Task: estimate the PBEsol+D3 result for a 2D sheet of monoclinic Bi₃SbTe₆ (Pm, #6) (2L).
Answer: ionization energy 5.11 eV

Task: estimate the PET-OMat-S (machine-learned potential) result for chalcopyrite AgInSe₂ (110) (I4̄2d, #122) (film 6.6 angstroms in thickness).
Answer: E_surf 0.26 J/m²

Task: estimate the LDA result for orthorhombic TiMoGe₂Si₂ (110) (F222, #22) (film 6.3 angstroms in thickness).
Answer: density of states within about 0.2 eV of the Fermi energy 0.672 states/eV per atom

Task: estimate the PW91 result for Ba substituting for Sr in MgCu2-type SrAl2 (Fd-3m) (25% Ba).
Answer: density of states within about 0.4 eV of the Fermi energy 0.516 states/eV per atom